Calculated properties

Formula; Space group; Case; Functional; Remark; Highest optical phonon frequency at Γ [cm-1]
CuSiAsTe; No. 160; -; r2SCAN; without LO-TO splitting; 366
Ga2GeS; No. 122; at 4 gigapascals; HSE06; without LO-TO splitting; 316
LiScSTe; P3m1; -; LDA+SOC; without LO-TO splitting; 416
TaNb5As2P4; No. 44; (001)-plane biaxial strain: -2%; r2SCAN; without LO-TO splitting; 396
Pb4CdS3Se2; No. 107; (110)-plane biaxial strain: +1.5%; PBEsol; without LO-TO splitting; 203
B4PAs2Sb; R3m; -0.5% biaxial strain in the (11-20) plane; r2SCAN; without LO-TO splitting; 791
Ga2GeSe; No. 122; at 4 gigapascals; HSE06; without LO-TO splitting; 316
chalcopyrite zinc silicon nitride; -; -; PBEsol; without LO-TO splitting; 884
NiAs-type MgTe; P63/mmc; +0.5% biaxial strain in the (0001) plane; PBEsol; without LO-TO splitting; 305
AlZn3 intermetallic; No. 166; +3% biaxial strain in (0001), no Poisson relaxation; PBEsol; without LO-TO splitting; 246
ordered In0.2Al0.8P0.2As0.8; No. 160; -; PET-OMat-S+D3(BJ) (machine-learned potential); without LO-TO splitting; 438
ordered MgSe0.125S0.125Te0.75; No. 6; under uniaxial strain of +2% in the [010] direction; PET-MAD-S 1.6+D3(BJ) (machine-learned potential); without LO-TO splitting; 325